| formula | symmetry | case | theory | density of states within about 0.4 eV of the Fermi energy [states/eV per atom] |
|---|---|---|---|---|
| RuNi3Si4 | R3 | neutral Ni-on-Ru antisite, 32-atom cell | DFT-PBEsol | 0.307 |
| TaW3Se7Te | P3m1 | - | OFR2 | 0.258 |